Simulation summary

[MACE-MPA-0 (machine-learned potential)] Sr2Pt2Ga (C2/m, No. 12): atomic volume = 24.1 Å³/atom
[vdW-DF3-opt1] Sc2ZnGeO6 (R3): calculated band gap = 3.44 eV
[HSE06 hybrid DFT] ordered In0.25Al0.75Sb0.5As0.5 (Amm2, No. 38): calculated E_g^dir = 0.946 eV, direction-averaged hole mass m_h (harmonic mean) = 0.178 m_e, shear modulus (VRH average) = 34.18 GPa, modulus of elasticity (Hill average) = 86.29 GPa, Poisson's ratio (Hill) = 0.262, empirically predicted hardness H_V = 5.161 GPa
[DFT (PBEsol)] Nb2MoZn (P4/mmm, No. 123), -2.25% strain applied along the [110] axis: lowest q = 0 optical phonon frequency ν_opt (minus sign if imaginary) = 133.4 cm-1